First-principles data

Within r2SCAN ΔSCF, an interstitial N atom in monoclinic hafnia [P2₁/c] (charge -1, on the O site with 3 Hf at 2.04 to 2.14 Å, atom: O with 1 N at 1.51 Å and 3 Hf at 2.20 to 2.30 Å, 1.5 Å from the defect) (remark: such values missed their lab check) is found to have a core-level O 1s binding-energy shift (relative to the same site in the perfect crystal) of 1.16 eV, a core-level O 1s binding-energy shift (relative to the mean over O's sites in the perfect crystal) of 0.92 eV, an initial-state part of the O 1s shift (relative to the same site in the perfect crystal) of 1.39 eV and a final-state (screening) part of the O 1s shift (relative to the same site in the perfect crystal) of -0.23 eV.
Within PBEsol ΔSCF on r2SCAN geometries, an O self-interstitial neighboring an O self-interstitial in α-aluminum oxide (charge 0, atom: O with 4 Al at 1.80 to 2.12 Å and 1 O at 2.19 Å, 2.5 Å from the defect) (remark: such values missed their lab check) is found to have a core-level O 1s binding-energy shift (relative to the perfect crystal) of -0.55 eV.